Computed values

1. 4H-SiC (P63mc), nearest-neighbor Si_C–H_i pair, 4H structure, charge state -1, at the carbon site coordinated by 4 silicon atoms at 1.89 Å: r2SCAN (remark: such values missed their lab check; the frozen core may make Si's shifts 10 to 20% too large) initial-state Si 2p binding-energy shift from the perfect crystal (one atom 4.3 Å from the defect's centre) -0.29 eV
2. Si, nearest-neighbor Ge_Si–Cl_i pair, in the q = +1 charge state: r2SCAN (remark: such values missed their lab check; one k-point can split like atoms by about 0.3 eV; the frozen core may make Si's shifts 10 to 20% too large) initial-state Si 2p binding-energy shift from the perfect crystal (one atom 3.6 Å from the defect's centre, the lower in value of 2 sorts there) 0.25 eV, initial-state Si 2p binding-energy shift from the perfect crystal (one atom 3.6 Å from the defect's centre, the higher in value of 2 sorts there) 0.38 eV, initial-state Si 2p binding-energy shift from the perfect crystal (one atom 3.7 Å from the defect's centre) 0.35 eV, initial-state Si 2p binding-energy shift from the perfect crystal (one atom 3.9 Å from the defect's centre) 0.37 eV, initial-state Si 2p binding-energy shift from the perfect crystal (one atom 4.3 Å from the defect's centre) 0.37 eV, initial-state Si 2p binding-energy shift from the perfect crystal (one atom 4.7 Å from the defect's centre, the lower in value of 2 sorts there) 0.29 eV
3. alpha-quartz SiO2 (P3221), F on O's site next to a vacancy of Si, charge +1: r2SCAN (remark: such values missed their lab check; an unsure alignment; the frozen core may make Si's shifts 10 to 20% too large) initial-state Si 2p binding-energy shift from the perfect crystal (one atom 3.0 Å from the defect's centre) 1.73 eV, initial-state Si 2p binding-energy shift from the perfect crystal (one atom 3.4 Å from the defect's centre) 0.60 eV, initial-state Si 2p binding-energy shift from the perfect crystal (one atom 3.7 Å from the defect's centre) 0.58 eV, initial-state Si 2p binding-energy shift from the perfect crystal (one atom 4.4 Å from the defect's centre) 0.60 eV, initial-state Si 2p binding-energy shift from the perfect crystal (one atom 5.8 Å from the defect's centre) 1.64 eV, initial-state Si 2p binding-energy shift from the perfect crystal (one atom 5.9 Å from the defect's centre) 1.59 eV
4. hafnon (HfSiO4), Y_Hf center, in the q = -1 charge state: r2SCAN (remark: such values missed their lab check; the frozen core may make Si's shifts 10 to 20% too large) initial-state Si 2p binding-energy shift from the perfect crystal (mean over 2 atoms 3.0 Å from the defect's centre) -0.48 eV, initial-state Si 2p binding-energy shift from the perfect crystal (one atom 3.7 Å from the defect's centre) -0.44 eV
5. zinc-blende SiGe (F-43m), interstitial B, an ordered alloy, charge -1: r2SCAN (remark: such values missed their lab check; one k-point can split like atoms by about 0.3 eV; the frozen core may make Si's shifts 10 to 20% too large) initial-state Si 2p binding-energy shift from the perfect crystal (one atom 2.1 Å from the defect's centre) -0.38 eV, initial-state Si 2p binding-energy shift from the perfect crystal (mean over 2 atoms 2.6 Å from the defect's centre) -0.32 eV, initial-state Si 2p binding-energy shift from the perfect crystal (one atom 2.9 Å from the defect's centre) -0.70 eV, initial-state Si 2p binding-energy shift from the perfect crystal (mean over 2 atoms 3.9 Å from the defect's centre) -0.09 eV
6. β-Si3N4 (P63/m), Se on N's site, charge -3, on the N site with 3 Si at 1.73 to 1.74 Å: r2SCAN (remark: such values missed their lab check; the frozen core may make Si's shifts 10 to 20% too large) initial-state Si 2p binding-energy shift from the perfect crystal (one atom 1.4 Å from the defect's centre) -1.80 eV, initial-state Si 2p binding-energy shift from the perfect crystal (mean over 2 atoms 2.1 Å from the defect's centre) -2.30 eV, initial-state Si 2p binding-energy shift from the perfect crystal (one atom 2.5 Å from the defect's centre) -1.33 eV, initial-state Si 2p binding-energy shift from the perfect crystal (one atom 3.9 Å from the defect's centre) -1.02 eV
7. Si2N2O (Cmc21), interstitial H, charge -1: r2SCAN (remark: such values missed their lab check; the frozen core may make Si's shifts 10 to 20% too large) initial-state Si 2p binding-energy shift from the perfect crystal (one atom 1.5 Å from the defect's centre) -1.38 eV, initial-state Si 2p binding-energy shift from the perfect crystal (one atom 2.6 Å from the defect's centre) -0.70 eV, initial-state Si 2p binding-energy shift from the perfect crystal (one atom 2.8 Å from the defect's centre) -0.76 eV, initial-state Si 2p binding-energy shift from the perfect crystal (one atom 2.9 Å from the defect's centre) -0.78 eV, initial-state Si 2p binding-energy shift from the perfect crystal (one atom 3.0 Å from the defect's centre) -0.55 eV, initial-state Si 2p binding-energy shift from the perfect crystal (one atom 4.4 Å from the defect's centre) -0.86 eV